Q: What does r²SCAN give for Ti on the Ru sublattice at the Σ7 (321)[1̄11] symmetric tilt GB of CsCl-ordered RuAl (1 solute atom per 1.00 nm²) (remark: not checked against measurements; the host has moments that may be an artifact)?
A: The free-surface minus interface segregation energy per solute atom (Rice-Wang, negative = embrittling), with the most stable site on either fracture surface is -0.24 eV, the change in the Griffith work of interfacial separation due to the solute (most stable site on either fracture surface) is -0.04 J m-2 and the ΔE_seg,surf vs substitutional site in bulk RuAl, most stable site on either fracture surface, negative if bound is -0.85 eV.

Q: What does RPBE give for Cl-for-Co substitution at the B20 CoSi(001)‖Ti(0001) coincidence interface (1 solute per 1.15 nm², 6:15 surface unit cell match, twist angle 0°, Ti strain 3.4% and -0.5%) (remark: the same calculation in r2SCAN missed its lab check; an idealized interface, with no sites tried inside the Ti; the partner has distorted; a lower, rearranged form isn't counted; the interface was relaxed in a higher electronic state; the conductor would break within itself first)?
A: The Δ(2γ_int) per solute atom in the Rice-Wang model, solute on the Ti fracture surface (negative = embrittling) is -3.50 eV.